Within DFT-LDA, full-Heusler MnCo2Si (under biaxial strain of +1.6% in the (001) plane) is found to have a near-Fermi-level density of states (DOS, window half-width ≈ 0.2 eV) of 0.367 states/eV per atom, a Fermi-surface average of vF of 4.401 10⁵ m/s, an electron spin polarization in an energy window around EF of 58.97 %, a highest spin magnetic moment among all atomic sites of 2.766 μB, a total energy per atom referenced to zero strain of 5.220 meV per atom and an average in-plane stress (tensile positive) of 5.122 GPa. Experiment gives unstrained MnCo2Si (L21, Fm-3m) an ordered moment of 3.6 μB (for Mn).
MgCdSTe in Amm2, orthorhombic was studied in DFT (PBEsol), where its near-Fermi-level density of states (DOS, window half-width ≈ 0.2 eV) equals 0.148 states/eV per atom.
Within r2SCAN meta-GGA, TiRhCu2 in I4/mmm, tetragonal (under uniaxial strain of -1.5% in the [100] direction) is found to have a near-Fermi-level density of states (DOS, window half-width ≈ 0.2 eV) of 0.399 states/eV per atom, a Fermi-surface average of vF of 3.939 10⁵ m/s, a total energy per atom referenced to zero strain of 1.059 meV per atom and a stress along the uniaxial loading direction (positive for tension) of -1.673 GPa.
WPt7 in Fm-3m was studied in WC (remark: doubtful), where its near-Fermi-level density of states (DOS, window half-width ≈ 0.2 eV) equals 1.329 states/eV per atom.
CoNi5 in P4/mmm, tetragonal (under biaxial strain of +0.5% in the (001) plane) was studied in r2SCAN-L, where its near-Fermi-level density of states (DOS, window half-width ≈ 0.2 eV) equals 1.232 states/eV per atom, its electron spin polarization in an energy window around EF equals -75.25 % and its highest spin magnetic moment among all atomic sites equals 1.737 μB.
MgGe2 in R-3m, rhombohedral was studied in MS-B86bl, where its near-Fermi-level density of states (DOS, window half-width ≈ 0.2 eV) equals 0.258 states/eV per atom and its Fermi-surface average of vF equals 7.819 10⁵ m/s.
Within AM05, Sr4Zn in I4/mmm, tetragonal is found to have a near-Fermi-level density of states (DOS, window half-width ≈ 0.2 eV) of 1.013 states/eV per atom.
GeSn8C in R3m, rhombohedral (at 1 GPa) was studied in BEEF-vdW, where its near-Fermi-level density of states (DOS, window half-width ≈ 0.2 eV) equals 0.220 states/eV per atom.
Fe4CoPb2 in R-3m, rhombohedral was studied in BEEF-vdW, where its near-Fermi-level density of states (DOS, window half-width ≈ 0.2 eV) equals 0.575 states/eV per atom, its electron spin polarization in an energy window around EF equals -23.01 % and its highest spin magnetic moment among all atomic sites equals 2.574 μB.
Within DFT (PBEsol), NbWMo in C2/m, monoclinic (at 4 GPa) (remark: doubtful: the average over energy may be far from the value at the Fermi level itself, and can even change the other way) is found to have a near-Fermi-level density of states (DOS, window half-width ≈ 0.2 eV) of 0.479 states/eV per atom.
Pt3S3TeSe2 in Cm, monoclinic was studied in r2SCAN-L, where its near-Fermi-level density of states (DOS, window half-width ≈ 0.2 eV) equals 0.149 states/eV per atom.
ZnBi2 in P-3m1, trigonal was studied in TPSS (remark: doubtful: the cells may differ in a second way, such as a distortion that only some of them made, so their differences needn't come from the stated change), where its near-Fermi-level density of states (DOS, window half-width ≈ 0.2 eV) equals 0.495 states/eV per atom.